First-principles data

formula; symmetry; system; functional; remark; result
a-InGaZnO₄ with a surface OH coverage of 6.9 per nm²; -; "reaction O-H* + Ru(tmm)(CO)3 → O-Ru(CO)3(tmm·H)* (Ru(tmm)(CO)3 = tricarbonyl(trimethylenemethane)ruthenium) at a full inhibitor layer of butanethiol (bound by BuSH + OH* → C4H9S* + H2O; 5.2 per nm²), less one molecule per cell,, A = 1.16 nm², P = 10 Pa"; transition-state theory on optB88-vdW//r²SCAN+rVV10; "not checked against measurements; a higher saddle may lie on the way; from a constrained structure, not a true saddle; one patch of a glass that a learned potential made; the slab has a lower form; with estimated vibrations"; log10 of the rate constant of the reaction from the adsorbed state in s⁻¹ (250 °C) -15.7
the gas-phase dissociative electron attachment e⁻ + TeO2Br → TeO2⁻ + Br; -; -; CCSD(T)//ωB97X-D3(BJ); not checked against measurements; thermochemical threshold energy at 0 K -1.56 eV
amorphous multicomponent oxide with In, Ga and Zn cations in a mole ratio of 3:1:2; -; In atom (bonded to 4 O at 2.04 to 2.19 Å), undefected host, quenched structure no. 5; r²SCAN; "such values missed their lab check, which had only other elements; a learned potential made the glass"; "quadrupole coupling C_Q of ¹¹⁵In 292 MHz; field-gradient asymmetry η 0.47"
SiO₂ (amorphous, dried, strained and exposed Si, free OH: 1.4/nm²); -; "N atom (in C6H16HfN2; bonded to 2 C and Hf, and to Si of the surface) of reacted Hf(NEtMe)4 (split into C6H16HfN2 (on O and Si) and 2 × C3H8N (on Si)), 0.69 nm⁻² coverage"; r²SCAN+rVV10; "one small patch, and a learned potential made the glass; the surface is metastable, as it has a lower form; other products may be lower"; "shortest bond length N-C 1.47 Å; longest bond length N-C 1.50 Å; bond length N-Hf 2.36 Å; bond length N-Si (to the surface) 1.77 Å; height above the adsorbate-free surface's top heavy atom -0.3 Å"
gaseous HCO⁻; -; anion of: formyl radical; ωB97M-V//ωB97X-D3(BJ); -; ground-state spin multiplicity 1
H2O adsorbed on hydroxylated monoclinic HfO2(-111), with 2.3 terminal OH, 2.3 bridging OH and 2.3 H2O per nm²; -; undissociated, 0.76 molecules/nm²; r²SCAN+rVV10; -; "shortest bond from adsorbate O to surface Hf 2.28 Å; shortest hydrogen bond (O-H···O, from the adsorbate's H to the acceptor) 1.62 Å; largest change in O-H bond length on adsorption 0.052 Å"
single Ti atom on freestanding pristine monolayer 1H-MoTe₂; -; at the saddle point for penetration through the sheet; r²SCAN+rVV10; -; "distance from the sheet's mid-plane 2.25 Å; Bader charge of Ti 1.19 e; Hirshfeld moment of Ti 0.41 μB; net spin moment 0 μB; shortest Ti-Te distance 2.51 Å; shortest Ti-Mo distance 2.54 Å"
dissociative electron capture by gaseous MoOS₂ to give MoS₂ + O⁻; -; -; B2GP-PLYP-D3(BJ)//ωB97X-D3(BJ); "not checked against measurements; spin-contaminated"; thermochemical threshold energy at 0 K 4.89 eV
monoclinic ZrO2; P21/c; interstitial C, in its lowest form at each charge; r²SCAN; not checked against measurements; "lowest principal value of the elastic dipole (positive if it expands the crystal) (charge +2, Fermi level at the valence band top) 3.5 eV; middle principal value of the elastic dipole (positive if it expands the crystal) (charge +2, Fermi level at the valence band top) 7.5 eV; highest principal value of the elastic dipole (positive if it expands the crystal) (charge +2, Fermi level at the valence band top) 12.2 eV"
(121) twin in C54 TiSi₂; -; a shortest, c longest; GGA-PBEsol; not checked against measurements; work of separation 2.89 J/m²
regular arsenic-arsenic bond near the interface of Al₂O₃ with the arsenic-terminated (001) face of In₀.₅Ga₀.₅As; -; 1.2 Å into the In0.5Ga0.5As from interface 1, the upper As-terminated (001) face of In0.5Ga0.5As against Al2O3, total charge +1, reaction: among the atoms of As-H-As, a step that breaks As-As and As-H and forms As-As, O-H and Al-O; r²SCAN + transition-state theory with a kT/h prefactor; "one path at one site in one model; a more direct path may be much lower; more than one step, with one saddle converged; not checked against measurements"; "log10 of the zero-point-corrected forward rate per second (at 125 °C) -15.5; log10 of the zero-point-corrected forward rate per second (at 400 °C) -3.7"
Nb₄O₅; P4₂/nmc; -; RPBE//rev-vdW-DF2; "open d shells are described poorly without a U; on a k-mesh that can miss the band edges"; calculated band gap 0.0 eV
CH₃I/Rh(111) adsorption system; -; -; rev-vdW-DF2; -; "zero-point energy change on adsorption 0 eV; net Bader charge on the adsorbate 0.24 e; work function change on adsorption (one adsorbate per 1.01 nm²) -0.97 eV; highest harmonic wavenumber of the adsorbate 3104 cm-1"
the gas-phase dissociative electron attachment e⁻ + TaMe → Ta + CH3⁻; -; -; CCSD(T)//ωB97X-D3(BJ); "not checked against measurements; an atom's spin-orbit lowering may be too small"; thermochemical threshold energy at 0 K 2.39 eV
clean (111) surface of copper; -; inhibitor layer of hexanethiol (bound by HexSH → C6H13S* + ½ H2), 1.48 nm² supercell; RPBE//r²SCAN+rVV10; r2SCAN+rVV10 missed its lab check on layers' densities and losses; "reaction energy per added molecule (from 0 to 0.7 per nm²) -0.01 eV; reaction energy per added molecule (from 0.7 to 1.3 per nm²) 0.07 eV; reaction energy per added molecule (from 1.3 to 2 per nm²) 0.80 eV; reaction energy per added molecule (from 2 to 2.7 per nm²) -0.34 eV; reaction energy per added molecule (from 2.7 to 3.4 per nm²) -0.20 eV; reaction energy per added molecule (from 3.4 to 4 per nm²) 0.48 eV"
Ru; P6₃/mmc; free-standing [101̄0] NW (diameter 0.86 nm), 20 atoms per period; PBEsol on rescaled r²SCAN geometries; functionals differ widely on its moments; density of states at the Fermi level 1.61 states/(eV atom)